First-principles data

Calculations on MgSb2O6 (P-421m) with PBE+D3(BJ) (remark: doubtful: it includes the strain energy of another functional's geometry) yield an energy relative to the ordered P42/mnm structure of 125.9 meV per atom.